reaction TaH(NH3)Cp2* → TaH(NH2)Cp2* + H* on N-terminated ε-TaN(10-11) | harmonic transition-state theory on RPBE//rev-vdW-DF2 (remark: an adsorbate's ring lies on the surface, and has nearly left its metal) | log10 of the forward rate constant in s⁻¹ (200 °C): 8.8 | log10 of the forward rate constant in s⁻¹ (300 °C): 9.5 | log10 of the forward rate constant in s⁻¹ (400 °C): 10.0 | log10 of the backward rate constant in s⁻¹ (300 °C, per site at unit coverages): -0.8
the reaction Ir(Me-amd)(CO)2* → Ir(CH3NC(CH3)NCH2)(CO)2* + H* on Ir(111) precovered with 5.0 C2H5 per nm², 1.61 nm² cell, Me-amd: N,N'-dimethylacetamidinate | harmonic transition-state theory on rev-vdW-DF2 (remark: this method missed its lab check on clean surfaces' barriers; may be too fast, as any rise to the separated fragments isn't counted) | log10 of the forward rate constant in s⁻¹ (200 °C): 4.9 | log10 of the forward rate constant in s⁻¹ (300 °C): 6.4 | log10 of the forward rate constant in s⁻¹ (400 °C): 7.5 | log10 of the reaction probability per collision from the gas (300 °C, if the layer doesn't block it): -4.0
reaction Co(CH3CH(CH2)CH3)(tmeda)Cl* + H* → Co(tmeda)Cl* + CH3CH(CH3)CH3* on Al/Co-terminated CoAl(110), tmeda: tetramethylethylenediamine | harmonic transition-state theory on r2SCAN+rVV10//rev-vdW-DF2 (remark: the same calculation in rev-vdW-DF2 missed its lab check on barriers; a bond is so stretched that an adsorbate may be little more than its pieces; the energy of spin polarization is rev-vdW-DF2's; the program warned about an electronic state; may be too high, as its change with spin is borrowed; the barrier may be far too high, as the path may not begin at the reactant's lowest pose; the path may not begin at the reactant's pose; the slab's lower magnetic state isn't used) | log10 of the forward rate constant in s⁻¹ (200 °C, per site at unit coverages): 0.1 | log10 of the forward rate constant in s⁻¹ (300 °C, per site at unit coverages): 2.4 | log10 of the forward rate constant in s⁻¹ (400 °C, per site at unit coverages): 4.1
bond scission in adsorbed CH3CHCH2 yielding CH3CHCH* + H* on the Si/Ti-terminated (131) plane of the C54 polymorph of TiSi2 (Miller indices for a < b < c) | harmonic transition-state theory on rev-vdW-DF2 (remark: this method missed its lab check on barriers) | log10 of the forward rate constant in s⁻¹ (200 °C): 5.6 | log10 of the forward rate constant in s⁻¹ (300 °C): 6.9 | log10 of the forward rate constant in s⁻¹ (400 °C): 7.8 | log10 of the backward rate constant in s⁻¹ (300 °C, per site at unit coverages): 4.9 | log10 of the reaction probability per collision from the gas (300 °C): -0.5
elementary step HCOOH* → HCOO* + H* on C6H6-covered Mo(110) with 1.7 preadsorbed C6H6 per nm², periodic surface cell of 1.75 square nanometres | harmonic transition-state theory on optB88-vdW//rev-vdW-DF2 (remark: the same calculation in rev-vdW-DF2 missed its lab check on clean surfaces' barriers) | log10 of the forward rate constant in s⁻¹ (200 °C): 8.5 | log10 of the forward rate constant in s⁻¹ (300 °C): 9.3 | log10 of the forward rate constant in s⁻¹ (400 °C): 9.9 | log10 of the backward rate constant in s⁻¹ (300 °C, per site at unit coverages): -1.8
surface reaction MoCl4* + Si* ⟶ MoCl3* + SiCl* over Si-terminated tetragonal MoSi2(112) with 16.9 nm⁻² of preadsorbed Si, periodic surface cell of 1.24 square nanometres | harmonic transition-state theory on rev-vdW-DF2 (remark: this method missed its lab check on clean surfaces' barriers; the surface itself rearranges; the layer rearranges into a lower form than its reference; the layer has a lower arrangement that the search missed; may be too fast, as any rise to the separated fragments isn't counted) | log10 of the forward rate constant in s⁻¹ (200 °C, per site at unit coverages): 6.8 | log10 of the forward rate constant in s⁻¹ (300 °C, per site at unit coverages): 7.9 | log10 of the forward rate constant in s⁻¹ (400 °C, per site at unit coverages): 8.7
NH3(a) → NH2(a) + H(a) on Ru(10-15) precovered with 1.2 2,4-dimethylpentadienyl/nm², 1.69 nm² cell, dmpd: 2,4-dimethylpentadienyl | harmonic transition-state theory on rev-vdW-DF2 (remark: this method missed its lab check on clean surfaces' barriers) | log10 of the forward rate constant in s⁻¹ (200 °C): 4.8 | log10 of the forward rate constant in s⁻¹ (300 °C): 6.1 | log10 of the forward rate constant in s⁻¹ (400 °C): 7.0 | log10 of the backward rate constant in s⁻¹ (300 °C, per site at unit coverages): 1.1
reaction CH4* → CH3* + H* on Ru/Si-terminated CsCl-type RuSi(110) precovered with 8.2 CH3 per nm², periodic surface cell of 0.97 square nanometres | harmonic transition-state theory on RPBE//rev-vdW-DF2 (remark: the surface itself rearranges; the barrier may be too high, as the path starts above the reactants' lowest state; the layer rearranges into a higher form than its reference, and a lower one may exist) | log10 of the forward rate constant in s⁻¹ (200 °C): -17.8 | log10 of the forward rate constant in s⁻¹ (300 °C): -13.0 | log10 of the forward rate constant in s⁻¹ (400 °C): -9.6
H-transfer step from adsorbed CH2NH2 to the Pt(111) surface, CH2NH2* → CHNH2* + H* | harmonic transition-state theory on optB88-vdW//rev-vdW-DF2 (remark: the same calculation in rev-vdW-DF2 missed its lab check on barriers) | log10 of the forward rate constant in s⁻¹ (200 °C): 4.0 | log10 of the forward rate constant in s⁻¹ (300 °C): 5.5 | log10 of the forward rate constant in s⁻¹ (400 °C): 6.6 | log10 of the backward rate constant in s⁻¹ (300 °C, per site at unit coverages): 5.7
the reaction AlH(EtCp)* → AlH* + (EtCp)* on Al/Ir-terminated IrAl(110) | harmonic transition-state theory on rev-vdW-DF2 (remark: this method missed its lab check on barriers; an adsorbate's ring lies on the surface, and has nearly left its metal) | log10 of the forward rate constant in s⁻¹ (200 °C): 9.1 | log10 of the forward rate constant in s⁻¹ (300 °C): 9.9 | log10 of the forward rate constant in s⁻¹ (400 °C): 10.4
the reaction CHNH2* → NH2* + CH* on Sc/Si-terminated ScSi(010) (axes c < a < b) | harmonic transition-state theory on rev-vdW-DF2 (remark: this method missed its lab check on barriers) | log10 of the forward rate constant in s⁻¹ (200 °C): 7.9 | log10 of the forward rate constant in s⁻¹ (300 °C): 8.9 | log10 of the forward rate constant in s⁻¹ (400 °C): 9.6 | log10 of the backward rate constant in s⁻¹ (300 °C, per site at unit coverages): -4.8
SiH3Cl* → SiH2Cl* + H* on I-precovered, Si-terminated TaSi2(10-12) (6.5 I/nm²), periodic surface cell of 1.53 square nanometres | harmonic transition-state theory on RPBE//rev-vdW-DF2 (remark: the surface itself rearranges; an adsorbed state may be short-lived; the barrier may be far too high, as the path may not begin at the reactant's lowest pose; the layer rearranges into a higher form than its reference, and a lower one may exist; the search may have missed a lower arrangement of the layer; getting through the layer probably has a higher barrier; the reactant is unbound in this method, so this means little) | log10 of the forward rate constant in s⁻¹ (200 °C): -8.3 | log10 of the forward rate constant in s⁻¹ (300 °C): -5.0 | log10 of the forward rate constant in s⁻¹ (400 °C): -2.7